Cs2PoBr6 (Fm-3m), start: HSE06 / G₀W₀@HSE06 / least direct gap by G0W0 from HSE06 4.57 eV / excess of the least direct gap over the band gap by G0W0 from HSE06 0.32 eV